Calculated properties

With r²SCAN+rVV10, we obtain for Tl2GeSe3 (P-1) a volume of 29.0 Å³/atom.